SiH3N(CH3)2 adsorbed on Si-terminated C54-TiSi2(111) precovered with 3.7 N(CH3)2 per nm², 1.36 nm² cell by rev-vdW-DF2 (remark: an adsorbed state may be short-lived; it may split as it lands) → net adsorbate charge (Bader partitioning of the electron density) -0.01 e, change in work function due to adsorption 0.14 eV, harmonic ν_max of the adsorbate 2997 cm^-1
Al(dmap) adsorbed on Al/Cu-terminated θ-CuAl2(101), dmap: 1-dimethylamino-2-propoxide by rev-vdW-DF2 → net adsorbate charge (Bader partitioning of the electron density) 0.28 e, Δφ on adsorption at 1.41 nm² per adsorbate -1.52 eV, harmonic ν_max of the adsorbate 3033 cm^-1
adsorbed CH3 on Rh(211) with preadsorbed CO at 9.4 per nm², 1.07 nm² cell by rev-vdW-DF2 (remark: the layer rearranges into a higher form than its reference, and a lower one may exist) → net adsorbate charge (Bader partitioning of the electron density) -0.04 e, change in work function due to adsorption 0.04 eV, harmonic ν_max of the adsorbate 3080 cm^-1
CH3C(CH2)CH2 adsorbed on the Al/Ru termination of RuAl(110) by rev-vdW-DF2 → net adsorbate charge (Bader partitioning of the electron density) -0.49 e, Δφ on adsorption at 1.01 nm² per adsorbate -0.62 eV, harmonic ν_max of the adsorbate 3055 cm^-1
SiH2I2 on Co/Si-terminated CoSi(100) with preadsorbed acac (2.6 nm⁻²), 1.56 nm² cell, acac: acetylacetonate by rev-vdW-DF2 (remark: it may split as it lands) → net adsorbate charge (Bader partitioning of the electron density) -0.22 e, change in work function due to adsorption 0.10 eV, harmonic ν_max of the adsorbate 2059 cm^-1
adsorbed NH2NH on Mo(321) with preadsorbed CO at 9.0 per nm², 1.11 nm² cell by rev-vdW-DF2 (remark: the layer rearranges into a higher form than its reference, and a lower one may exist; the layer has a lower arrangement that the search missed; the search may have missed a lower arrangement of the layer) → net adsorbate charge (Bader partitioning of the electron density) -0.30 e, change in work function due to adsorption -0.56 eV, harmonic ν_max of the adsorbate 3315 cm^-1
CHOH adsorbed on F-precovered Ir(211) with 12.8 F atoms per nm², 1.09 nm² cell by rev-vdW-DF2 → net adsorbate charge (Bader partitioning of the electron density) 0.46 e, change in work function due to adsorption 0.00 eV, harmonic ν_max of the adsorbate 2902 cm^-1
EtSH adsorbed on bare monoclinic ZrO2(001), coverage 0.93 per nm², intact by r²SCAN+rVV10 (remark: the surface is metastable, as it has a lower form; at best metastable, as a reacted form is lower in r2SCAN+rVV10) → Bader net charge on the adsorbed molecule or its fragments 0.06 e, adsorption-induced change in vacuum level, ΔE_vac -0.65 eV
SiH4 adsorbed on Si-terminated PtSi(011) (axes b < a < c) precovered with 3.8 CH2CHCH2 per nm², 1.58 nm² cell by rev-vdW-DF2 → net adsorbate charge (Bader partitioning of the electron density) 0.00 e, change in work function due to adsorption 0.01 eV, harmonic ν_max of the adsorbate 2177 cm^-1
atomic Cl adsorbed on Si-terminated tetragonal WSi2(112) precovered with 8.0 Cl per nm², 1.24 nm² cell by rev-vdW-DF2 (remark: the surface itself rearranges; the layer rearranges into a lower form than its reference; the layer has a lower arrangement that the search missed; may include a further rebuilding of the surface) → net adsorbate charge (Bader partitioning of the electron density) -0.70 e, change in work function due to adsorption 0.10 eV, harmonic ν_max of the adsorbate 336 cm^-1
(CH3)2NNH2 on Ru(0001) precovered with C10H14 (p-cymene) at 0.6 per nm², 1.59 nm² cell, cymene: p-cymene by rev-vdW-DF2 → net adsorbate charge (Bader partitioning of the electron density) 0.13 e, change in work function due to adsorption -0.75 eV, harmonic ν_max of the adsorbate 3324 cm^-1
AlClI2 adsorbed on Al/Co-terminated CoAl(110) precovered with 6.6 Cl per nm², 0.91 nm² cell by rev-vdW-DF2 (remark: the layer rearranges into a higher form than its reference, and a lower one may exist) → net adsorbate charge (Bader partitioning of the electron density) -0.18 e, change in work function due to adsorption 0.45 eV, harmonic ν_max of the adsorbate 344 cm^-1